crystal  system  theory  smallest-magnitude principal value of the ¹⁴N hyperfine tensor [MHz]  ¹⁴N principal hyperfine coupling constant (middle by magnitude) [MHz]  largest-magnitude principal value of the ¹⁴N hyperfine tensor [MHz]  core polarisation term of the ¹⁴N isotropic HFCC [MHz]
aluminum nitride (AlN)  pair made of hydrogen at an interstitial site and aluminum-site zirconium, charge -1, spin 1/2, about Cs symmetry, nucleus: N with 3 Al at 1.81 to 1.90 Å and 1 Zr at 2.09 Å, 2.09 Å from the atom with the most spin, mean of 2 alike  DFT-HSE06  1.12  1.44  6.23  -0.94